DFT results

In<sub>2</sub>AuPd<sub>2</sub>Co (P-4m2, tetragonal) / DFT-r2SCAN / E<sub>f</sub>: -0.21 eV/atom
Cd2SnZnO4 (Imm2) / DFT-PBEsol / E<sub>f</sub>: -0.99 eV/atom
Ni<sub>3</sub>Zr<sub>3</sub>Ge<sub>2</sub>Si (P-62m, hexagonal) / DFT-HSE06 / E<sub>f</sub>: -0.84 eV/atom
Mg3Zn3Se5Te (P3m1) / PET-OMat-S+D3(BJ) (machine-learned potential) / E<sub>f</sub>: -0.87 eV/atom
GaAlAu<sub>2</sub>O<sub>4</sub> (R-3m, rhombohedral) / DFT-r2SCAN / E<sub>f</sub>: -1.70 eV/atom
antiperovskite SnSr<sub>3</sub>O / N12 / E<sub>f</sub>: -1.40 eV/atom
Sb2PBi (I-42d) / DFT-PBEsol / E<sub>f</sub>: 0.19 eV/atom
BiInTa<sub>6</sub> (Pm-3, cubic) / PET-MAD-S 1.6 (machine-learned potential) / E<sub>f</sub>: 0.08 eV/atom
InGaSb2 (P-4m2) / DFT-HSE06 (remark: doubtful: it includes the strain energy of another functional's geometry) / E<sub>f</sub>: 0.03 eV/atom
SnZrS<sub>2</sub>Se<sub>2</sub> (C2/m, monoclinic) / DFT-r2SCAN (remark: doubtful: it includes the strain energy of another functional's geometry) / E<sub>f</sub>: -1.00 eV/atom
MnRhSr<sub>2</sub>N (P4/mmm, tetragonal) / MACE-MPA-0 (machine-learned potential) / E<sub>f</sub>: -0.04 eV/atom
CrHf<sub>2</sub>N (P6<sub>3</sub>/mmc, hexagonal) / optPBE-vdW (remark: not the ground state; doubtful: it includes the strain energy of another functional's geometry) / E<sub>f</sub>: -0.71 eV/atom
Zn<sub>4</sub>MgSSe<sub>4</sub> (R3m, rhombohedral) / DFT-r2SCAN / E<sub>f</sub>: -0.98 eV/atom
Sn<sub>2</sub>VHfS<sub>8</sub> (P3m1, trigonal) / r²SCAN+D3(BJ) / E<sub>f</sub>: -0.99 eV/atom
VPdS2 (P-6m2) / DFT-r2SCAN / E<sub>f</sub>: -0.84 eV/atom
SnAg<sub>2</sub>Ni<sub>5</sub> (I4/mmm, tetragonal) / optB88-vdW (remark: doubtful: it includes the strain energy of another functional's geometry) / E<sub>f</sub>: 0.05 eV/atom